Compound, System, Functional, Remark, ΔE‡ relative to the adsorbed reactants [eV]
α-cristobalite SiO2(101) surface with 4.9 single silanols/nm², "etch step (*O)2SnF2 + HF(g) + H2O(g) → (*O)SnF3···*OH + H2O(g) (HF adding across the Sn-O back bond, with H2O as the proton's relay; once the site has reacted with 1 HF; Sn in place of the reacting Si atom; the site also has a dative bond to *OH), lateral cell size: 1.63 nm²", rev-vdW-DF2//r2SCAN+rVV10, r2SCAN+rVV10 missed its lab check on barriers; a barrierless path may exist; a higher saddle may lie on the way; the saddle covers only a later part of the step, 0.46